Simulation summary

Task: estimate the rev-vdW-DF2 result for Al(C2H5)I2* decomposition to AlI2* + C2H5* on an Al-terminated γ-TiAl(110) slab (remark: the saddle has no imaginary mode on a rigid slab).
Answer: TS Al···C distance (bond cleavage) 2.53 Å, net charge on the adsorbate at the saddle point (Bader partitioning) -1.37 e and zero-point vibrational energy correction to the forward reaction barrier -0.01 eV